When vacancy-assisted germanium migration in Ti<sub>3</sub>SiC<sub>2</sub> (No. 194) (replacing silicon, with a silicon-site vacancy as its partner) is calculated with RPBE on r²SCAN geometries (remark: the same calculation in r2SCAN missed its lab check; diffusion in real samples may be far faster), the diffusion activation energy at the equilibrium vacancy concentration, bulk Si reference is 2.64 eV.
When arsenic on the gallium site next to gallium on the arsenic site in zinc-blende GaAs (No. 216) (charge 0, atom: Ga with 3 Ga at 2.38 to 2.39 Å and 1 As at 2.49 Å, part of the defect) is calculated with HSE06 ΔSCF on r²SCAN geometries (remark: such values missed their lab check, which had only other elements; one k-point can split like atoms by about 0.3 eV), the Ga 2p core-level shift (CLS) referenced to the ideal bulk crystal is -1.17 eV.
We ran r²SCAN+rVV10 on the band of the O-H stretch of hydrogen-bonded OH bonded to two Zr (4 modes per cell) on hydroxylated monoclinic ZrO2(001), with 7.5 bridging OH per nm² (1.1 nm² cell) (remark: such values missed their lab check in r2SCAN+rVV10) and found that its intensity-weighted average harmonic wavenumber is 3537 cm⁻¹ and its harmonic frequency with H replaced by D is 2574 cm⁻¹.
We ran DFT (r2SCAN) on a magnesium-for-aluminum substitution next to a hydrogen interstitial defect in rhombohedral LaAlO<sub>3</sub> (No. 167) (charge 0, C1 symmetry, local vibrational mode: the 2nd highest of 4, a bend or wag of H across its bond to O) (remark: may depend on the cell's size and k-points) and found that its fraction of the mode's kinetic energy localized on the defect's H atom is 0.96 and its angle between the c axis and the displacement of the defect H atom is 87 °.
We ran r²SCAN with semicore states on an In atom (bonded to 6 O at 2.11 to 2.29 Å) (the lower in coupling of 2 such) in a-In-Ga-O (cation ratio In:Ga = 1:2) (quenched structure 5, no defects) (remark: such values missed their lab check, which had only other elements; a learned potential made the glass) and found that its ¹¹⁵In quadrupolar coupling constant C_Q is -132 MHz.
When the exchange reaction VOCl<sub>3</sub>(g) + AlI<sub>3</sub>(g) → VOCl<sub>2</sub>I(g) + AlClI<sub>2</sub>(g) is calculated with ωB97X-D3(BJ), the r(V–Cl) of the reacting bond in the first reactant is 2.12 Å, the Mayer bond order of the first reactant's reacting vanadium–chlorine bond is 1.12, the Hirshfeld charge of V in the first reactant is 0.45 e, the r(Al-I) for the reacting bond of reactant 2 is 2.43 Å, the Al–I Mayer bond order in the second reactant (reacting bond) is 1.29 and the Hirshfeld charge at the Al center of the second reactant is 0.35 e.
We ran RPBE on r²SCAN geometries on a vanadium-for-aluminum substitution in NiAl (No. 221) (element-rich limits at μ<sub>i</sub> = μ<sub>i</sub>(pure element) or where a vacancy formation energy reaches zero, other compounds neglected) (remark: not checked against measurements) and found that its dissolution energy of V from bulk V (Ni-rich) is -0.06 eV and its dissolution energy of V from bulk V (Al-rich) is 0.98 eV.
We ran r²SCAN+rVV10 on Mg adatom on free-standing O-doped 1H-MoSe<sub>2</sub> monolayer (one upper-face Se replaced by O) (remark: not checked against measurements) and found that its through-sheet diffusion barrier from above, starting at the landing site is 3.82 eV and its activation energy for passing through the sheet from below, starting from the landing site is 3.03 eV.
We ran r²SCAN+rVV10//rev-vdW-DF2 on the reaction Si2Cl6* → 2 SiCl3* on Co/Si-terminated CoSi(100) precovered with 1.3 iPr-amd per nm² (1.56 nm² cell, iPr-amd: N,N'-diisopropylacetamidinate) (remark: the same calculation in rev-vdW-DF2 missed its lab check on clean surfaces' barriers; only an estimate, as no saddle converged; the slab's lower magnetic state isn't used; the clean surface's cell may differ in width) and found that its TS energy shift, covered minus clean surface, gas-referenced is 0.48 eV.
We ran binary-encounter-Bethe (BEB) theory on G0W0 levels//ωB97X-D3(BJ) on gaseous W(OH)2 (name: dihydroxotungsten) (remark: not checked against measurements; a ground state's spin is unsure) and found that its total cross section for ionization by electron impact at 8 eV is 0.339 Å², its total cross section for ionization by electron impact at 10 eV is 1.39 Å², its total cross section for ionization by electron impact at 12 eV is 2.33 Å², its total cross section for ionization by electron impact at 15 eV is 3.78 Å², its total cross section for ionization by electron impact at 20 eV is 5.95 Å² and its total cross section for ionization by electron impact at 30 eV is 8.62 Å².
When Si(OEt)4 adsorbed on bare hexagonal La2O3(0001) (associative (non-dissociative) adsorption at 0.83 nm⁻²) is calculated with HSE06-D3//r²SCAN+rVV10 (remark: not checked against measurements), the adsorption energy, negative when adsorption is favourable is -2.86 eV.
We ran HSE06 ΔSCF on r²SCAN+rVV10 geometries on a surface Hf atom (bonded to 5 O, and to N of the adsorbate; 0.6 Å below the adsorbate-free surface's top heavy atom; one of 2 alike) beside reacted Ta(NMe2)5 (split into C8H24N4Ta (on Hf and O) and C2H6N (on Hf)) on bare (001) surface of monoclinic HfO<sub>2</sub> (surface coverage 0.95 nm⁻²) (remark: its lab check passed, but had no case like this; the surface is metastable, as it has a lower form; includes a rearrangement of the slab; other products may be lower; less sure for a transition metal in a compound) and found that its XPS chemical shift of Hf 4f7/2 from the substrate component is -0.49 eV.
When gaseous IBr (name: iodine monobromide) is calculated with binary-encounter-Bethe (BEB) theory on G0W0 levels//ωB97X-D3(BJ) (remark: not checked against measurements), the electron kinetic energy at the ionisation cross-section peak (E<sub>peak</sub>) is 56 eV.
We ran hybrid DFT (HSE06) on a hafnium-for-indium substitution next to a lithium-for-zinc substitution in InGaZnO<sub>4</sub> (No. 10) (Ga and Zn ordered in rows, charge +1, spin 1/2, on the In site with 6 O at a mean 2.19 Å, about C1 symmetry, nucleus: O with 2 Ga at 1.97 Å and 1 Li at 2.14 Å, with the most spin) and found that its p-orbital spin population in the atom's PAW sphere is 0.660 electrons.
We ran r²SCAN on HSE06 geometries on Rh on Zn's site in wurtzite ZnO (P63mc) (charge +2, spin 1/2, about Cs symmetry) and found that its total oxygen spin population is 0.37 electrons, its total rhodium spin population is 0.60 electrons and its total zinc spin population is 0.04 electrons.
We ran r²SCAN+rVV10 on a Cl atom (bonded to Zn of the surface; accepting 2 H bonds from S) of reacted HCl (split into Cl (on Zn) and H (on S)) on zinc-blende ZnS(110) with one H<sub>2</sub>S per outermost Zn, two thirds intact and one third as SH + H (surface coverage 0.82 nm⁻²) (remark: the surface is metastable, as it has a lower form; other products may be lower) and found that its Cl(adsorbate)-Zn(surface) bond distance is 2.31 Å, its closest H···acceptor contact distance in hydrogen bonds received from S–H groups is 2.11 Å and its height along the surface normal, measured from the adsorbate-free slab's topmost heavy atom is -0.2 Å.
We ran ωB97M-V//r²SCAN+rVV10 on the reaction In(CH3)3(g) → In(CH3)2* + CH3* (dissociative adsorption) at two atoms of one trimer (bare As and bare As) on clean (2×2)-reconstructed InAs(111)B surface (1.92 nm² slab cell) (remark: not checked against measurements; other bonds change too) and found that its E<sub>rxn</sub> (product vs. separated reactants) is -0.47 eV.
When 4-layer GaS with AbbA BccB CbbC BccB stacking (stacking written from the bottom layer up, anion sites capitalized) is calculated with DFT-LDA (remark: not checked against measurements), the ⟨φ⟩_2 − ⟨φ⟩_1 (layer averages of the electrostatic potential at the atoms, numbered from the lowest layer) is -17.5 mV, the ⟨φ⟩_3 − ⟨φ⟩_2 (layer averages of the electrostatic potential at the atoms, numbered from the lowest layer) is 1.0 mV and the ⟨φ⟩_4 − ⟨φ⟩_3 (layer averages of the electrostatic potential at the atoms, numbered from the lowest layer) is -6.3 mV.
When a carbon-for-arsenic substitution next to an arsenic-site vacancy in zinc-blende AlAs (No. 216) (charge +2, Cs symmetry, local vibrational mode: the highest of 8, mainly a stretch of Al-C) is calculated with DFT (r2SCAN) (remark: the structure may be metastable in r2SCAN), the harmonic vibrational wavenumber is 700 cm⁻¹, the harmonic vibrational frequency (64-site supercell, single k-point) is 708 cm⁻¹ and the harmonic vibrational wavenumber after ¹²C → ¹³C isotopic substitution of the defect's C is 678 cm⁻¹.
When a Ga atom (with a share of the trapped electrons; neighbours O at 1.88, 1.91 and 1.93 Å; nearest metal In at 2.63 Å; 2.63 Å from the defect) at interstitial H (charge -1; as a hydroxyl; nearest metals Ga at 2.5 Å, Ga at 2.5 Å, Ga at 2.6 Å, Ga at 2.6 Å and Ga at 2.9 Å) in a-In-Ga-O (cation ratio In:Ga = 1:5) is calculated with DFT (r2SCAN) (remark: not checked against measurements; a learned potential made the glass; metals trap two of the electrons, and in HSE06 such forms are almost never as stable as charge +1; includes a lasting rearrangement of the glass; without the cell's charged background, about 0.2 eV higher per unit of positive charge; with the core hole its sign may differ), the initial-state contribution to the Ga 1s binding energy shift from the average over Ga atoms in the defect-free film is 0.08 eV and the initial-state Ga 1s core-level binding energy shift relative to the same atom in the defect-free structure is -0.01 eV.
We ran rev-vdW-DF2 on an ordered monolayer of the carboxylic acid C13H23F3O2 (R-COOH → RCOO* + H*, R = 12,12,12-trifluorododecyl, H* on a surface anion) on pristine (10-10) face of AlN (remark: not checked against measurements; a small difference, which magnifies errors) and found that its reaction energy ΔE<sub>r</sub> per molecule inserted into the monolayer (from 2.59 to 3.24 molecules/nm², negative if downhill) is -5.8 eV and its reaction energy ΔE<sub>r</sub> per molecule inserted into the monolayer (from 3.24 to 4.32 molecules/nm², negative if downhill) is -3.0 eV.
When a Zn atom (bonded to 3 O and 1 H; to 4 O without the defect; 1.72 Å from the defect) at an O vacancy with one H 2.0 Å away (charge -1; as H on metal; the missing O was bonded to 1 In and 2 Ga; the metals nearest to the vacant site are In at 1.5 Å, Ga at 2.0 Å, Ga at 2.6 Å, Zn at 3.3 Å and Ga at 3.4 Å) in amorphous indium gallium zinc oxide with an atomic ratio of In:Ga:Zn = 2:3:1 is calculated with LAK on r²SCAN geometries (remark: such values missed their lab check; a learned potential made the glass; it may ionize in a larger cell; metals trap two of the electrons, and in HSE06 such forms are almost never as stable as charge +1), the nuclear quadrupole coupling constant C_Q of ⁶⁷Zn is 19.5 MHz.
When a tellurium-for-oxygen substitution in beta-Ga<sub>2</sub>O<sub>3</sub> (No. 12) (charge +1, spin 1/2, on the O site with 3 Ga at a mean 1.91 Å, about Cs symmetry, nucleus: Ga with 5 O at 1.90 to 2.14 Å and 1 Te at 2.53 Å, 2.53 Å from the atom with the most spin, mean of 2 alike) is calculated with r²SCAN on HSE06 geometries (remark: this charge is never the stable one; the isotropic part lacks core polarization; in a test radical the isotropic part was over 25% off the all-electron value), the isotropic hf interaction constant a of ⁶⁹Ga is 21.5 MHz and the ⁶⁹Ga anisotropic hyperfine parameter b (A∥ = a + 2b) is 4.09 MHz.
When an O atom (neighbours Zn at 1.81 Å (which has 3 O), Ga at 1.86 Å (4 O), Zn at 1.99 Å (4 O); 2.44 Å from the defect) at an O vacancy (charge +2; the missing O was bonded to 1 Ga and 3 Zn; nearest metals Ga at 2.1 Å, Zn at 2.4 Å, Zn at 2.4 Å, Zn at 2.6 Å and Zn at 3.3 Å) in a-Ga-Zn-O (cation ratio Ga:Zn = 1:2) is calculated with LAK with a full core hole on r²SCAN geometries (remark: such values missed their lab check; a learned potential made the glass; includes a lasting rearrangement of the glass), the defect-induced shift of the same atom's O K-edge onset is -1.01 eV and the defect-induced shift of the same atom's O K-edge absorption centroid is -0.12 eV.
We ran harmonic transition-state theory on RPBE//rev-vdW-DF2 on the dissociation of adsorbed SiCl<sub>4</sub> into adsorbed SiCl<sub>3</sub> and Cl on the Ta-covered, Si-terminated TaSi<sub>2</sub>(10-12) surface (17.7 Ta nm⁻²) (simulation cell of 1.53 nm² in the surface plane) (remark: the layer has a lower arrangement that the search missed; the surface itself rearranges; the path may rise further; only an estimate, as no saddle converged; may be too fast, as any rise to the separated fragments isn't counted; further bonds break past the saddle) and found that its log10 of the probability of reaction per surface impingement from the gas at 300 °C is -4.9.
When the reaction SiCl4 → SiCl3* + Cl* (dissociative adsorption) on bare Ta(110) (1.23 nm² cell) is calculated with r²SCAN+rVV10, the net Bader charge of the reacting Ta atom at the saddle point is -0.01 e, the net Bader charge of the reacting Si atom at the saddle point is 2.72 e and the net Bader charge of the reacting Cl atom at the saddle point is -0.85 e.
When a tungsten-for-titanium substitution in antiferrodistortive SrTiO<sub>3</sub> (charge +1, spin 1/2, about C1 symmetry, nucleus: Ti with 6 O at 1.88 to 2.03 Å, 3.95 Å from the atom with the most spin) is calculated with DD-PBE0 on HSE06 geometries (remark: hardly checked against measurements for such a metal; much of the isotropic part may be the PAW potential's error; some of the distortion may be the host's own; the orbital term is left out, and may be large), the ⁴⁷Ti isotropic hyperfine coupling constant is 3.51 MHz.
When an isolated Mg adatom at the A step of stepped Hf(0001) (square microfacet) is calculated with transition-state theory on RPBE with PBEsol's prefactor (remark: the same calculation in r2SCAN+rVV10 missed its lab check on barriers; the slab's magnetism may be an artefact; only a scale, as the barrier is under 3 kT), the terrace hopping rate per path at 100 °C is 1.9e+11 s⁻¹, the terrace hopping rate per path at 250 °C is 4e+11 s⁻¹ and the terrace hopping rate per path at 400 °C is 6.2e+11 s⁻¹.
We ran optB88-vdW on rev-vdW-DF2 geometries on an ordered monolayer of the phosphonic acid C11H25O4P (R-PO(OH)2 → RPO3H* + ½ H2, R = 11-hydroxyundecyl) on bare RuAl(110) (remark: not checked against measurements; r2SCAN+rVV10's magnetism here may be an artefact; a small difference, which magnifies errors) and found that its reaction energy ΔE<sub>r</sub> per molecule inserted into the monolayer (from 3.19 to 3.99 molecules/nm², negative if downhill) is -3.1 eV.
When the etch step (*Si)2(*SiH)SiF + HF(g) + H2O(g) → (*Si)(*SiH)SiF2 + *SiH + H2O(g) (HF breaking the Si-Si back bond, with H2O as the proton's relay; doped with P; P in place of a subsurface Si, two bonds from the site) on silicon (100) surface in the 2×1 reconstruction with one hydrogen atom at each end of every dimer (periodic slab with a lateral area of 1.18 nm²) is calculated with rev-vdW-DF2//r²SCAN+rVV10 (remark: r2SCAN+rVV10 missed its lab check on barriers; for very heavy doping, and the dopant's effect is uncertain by about 0.1 eV), the energy barrier for the back reaction from the adsorbed product complex is 0.89 eV.
When the reaction ZrBr2* + 2 F* → ZrF2Br2(g) at the added Zr atom (originally bonded to 6 F) on β-ZrF4(100) with one added ZrF4 unit (1.54 nm² cell) is calculated with RPBE//r²SCAN+rVV10 (remark: not checked against measurements), the etch product desorption energy is -1.07 eV.
We ran HSE06 on r²SCAN geometries on a Zn atom (bonded to 4 O; 3.44 Å from the defect) at an O vacancy holding one H (charge -1; as H on metal; the missing O was bonded to 3 In; nearest metals In at 2.1 Å, In at 2.2 Å, In at 2.3 Å, Zn at 3.1 Å and Zn at 3.2 Å) in amorphous In-Zn oxide (In:Zn = 1:1) (remark: such values missed their lab check; a learned potential made the glass; it may ionize in a larger cell; metals trap two of the electrons, and in HSE06 such forms are almost never as stable as charge +1) and found that its nuclear quadrupole coupling constant C_Q of ⁶⁷Zn is 35.8 MHz.